With r2SCAN, we obtain for ordered Bi3Sb2Se0.5S0.5 (space group C2/m, no. 12) (remark: doubtful: the cell and its end members may not have kept one structure) a formation energy referenced to the Immm phases of Bi3Sb2Se and Bi3Sb2S of 0.670 meV per atom.